Calculated properties

crystal	space group	case	functional	result
Sm2MgRh2	Immm	-	r2SCAN	density 8.16 g/cm³; energy above competing phases -4 meV/atom; states at Fermi level 0.56 per eV per atom
ErPdGa5	P4/mmm	-	r2SCAN	volume 18.1 Å³ per atom
CuNi3O6	Cmmm	u: 8.5, double counting: following, bands: pbesol, kelvin: 600	PBEsol+DMFT at 600 K with U = 8.5 eV	magnetic ions' share of the states at the poorer edge of the gap by DMFT, taken as 0 if there is no gap or a wide band sets it 0.00 %
LaCoSb3	Pbcm	-	r2SCAN+DMFT at 600 K with a fixed double counting, paramagnetic	paramagnet's gap by DMFT 0.0 eV; mass enhancement by DMFT 1.26; electronic heat capacity coefficient γ by DMFT, per formula unit 6.5 mJ/(mol K²); largest instantaneous local moment along one axis by DMFT 1.36 μB; paramagnet's largest lasting local moment along one axis by DMFT 0.18 μB